Simulation summary

## RuPtP (space group No. 216)
DFT-HSE06 results
calculated band gap: 0.00 eV

## Hf2Ti4NiSb (space group No. 6), +1.6% (100) biaxial strain
HSE12s results
calculated band gap: 0.00 eV

## InB6As7 (space group No. 146)
WC results
calculated band gap: 1.11 eV

## SnFBr (space group P21/m)
TASK results
calculated band gap: 3.31 eV

## YNi2Ga (space group No. 194), -3% (0001) biaxial strain
BEEF-vdW results
calculated band gap: 0.00 eV

## C8H6N2S6 (space group No. 14), external pressure of 1 GPa
HSE06+D3(BJ) results
calculated band gap: 0.98 eV

## Rb2Cu2STe (space group Amm2), -3% uniaxial strain along [010]
EV93 results
calculated band gap: 1.73 eV

## MoRu (space group No. 166)
DFT-r2SCAN results
calculated band gap: 0.00 eV
experiment: Mo0.5Ru0.5 (alloy): band gap = 0 eV (a metal, no gap)

## Bi3PS3Te3 (space group No. 6)
DFT-HSE06 results
calculated band gap: 0.42 eV

## CaAs (space group No. 189), -0.5% uniaxial strain parallel to [0001]
vdW-DF-C09 results
calculated band gap: 0.00 eV

## TiSnPtS6 (space group P-31c), on the lattice of HfSnPtS6
GLLB-SC results
calculated band gap: 1.37 eV

## TiNbMo6 (space group No. 123), under +4.5% shear between [110] and [001]
DFT-r2SCAN results
calculated band gap: 0.00 eV

## NbRu5Al4 (space group No. 123), external pressure of 6 GPa
LAK results
calculated band gap: 0.00 eV

## K2NiH4 (space group No. 139)
DFT-HSE06 results
calculated band gap: 3.13 eV

## WPt3 (space group No. 166)
HISS results
calculated band gap: 0.00 eV

## V2GaC MAX phase, -1.2% (10-10) biaxial strain
DFT-r2SCAN results
calculated band gap: 0.00 eV